[AM05] Ti4CoCu3 [#107], neutral antisite Ti on the Cu sublattice (next to 4 Co, 4 Cu and 6 Ti), 32-atom simulation cell, with respect to the elemental phases (remark: doubtful: it includes the strain energy of another functional's geometry): formation energy = 0.7 eV
[r2SCAN+D3(BJ)] Ba4Bi2O [#11], neutral Cu interstitial, 28-atom simulation cell, with respect to the elemental phases (remark: doubtful): formation energy = 1.6 eV
[r2SCAN] Yb2Sn [#194], neutral antisite Sn on the Yb sublattice (11-fold site), 36-site supercell, μ_Sn at the Sn-rich limit: formation energy = 0.1 eV
[PET-OMat-S+D3(BJ) (machine-learned potential)] WSSe [#58], neutral W vacancy, 24-atom simulation cell, with respect to the elemental phases: formation energy = 5.2 eV